Simulation summary

formula  theory  remark  dissociation energy at 0 K [eV]
unimolecular decomposition of TeO₂Br(g) to TeOBr(g) and O(g)  B2GP-PLYP-D3(BJ)//ωB97X-D3(BJ)  not checked against measurements  2.35